Calculated properties

When Ba4Zn3Si (Pmm2) is calculated with r²SCAN, the elastic constant (C11) is 51.2 GPa, the elastic constant (C12) is 14.7 GPa, the elastic constant (C13) is 16.0 GPa, the elastic constant (C22) is 45.0 GPa, the elastic constant (C23) is 18.6 GPa and the elastic constant (C33) is 29.1 GPa. We ran r²SCAN on Zr2Pd3Pt3 (No. 47) (remark: metallic, and in good metals electrons carry most of the heat) and found that its bulk over shear modulus is 2.17, its longitudinal sound speed is 4.96 km/s, its transverse sound speed is 2.65 km/s, its mean sound speed is 2.96 km/s, its Debye temperature is 349 K and its minimum lattice thermal conductivity is 0.90 W/(m K). We ran r2SCAN+rVV10 on Fr2SeBr4Cl2 (I4/mmm) and found that its theoretical least direct gap is 2.37 eV, its theoretical band gap with spin-orbit coupling is 1.99 eV and its theoretical least direct gap with spin-orbit coupling is 2.25 eV. We ran r²SCAN on Ni5CuZn4 (No. 123) and found that its formation energy is -0.18 eV/atom.